DFT results

Calculations on the reaction ZrCpCl3* → ZrCpCl2* + Cl* on Al-terminated D023-ZrAl3(110) with rev-vdW-DF2 yield a TS Zr···Cl distance (bond cleavage) of 3.22 Å, a ν_imag of the transition state (magnitude, slab frozen) of 86 cm-1, a net Bader charge on the adsorbate in the activated complex of -1.18 e and a ΔZPE‡ (forward) of -0.01 eV.